MnP-type PdSi (Pnma), neutral Pd vacancy, 32-atom cell; GGA-PBEsol; DOS near EF (about ±0.4 eV): 0.267 states/eV per atom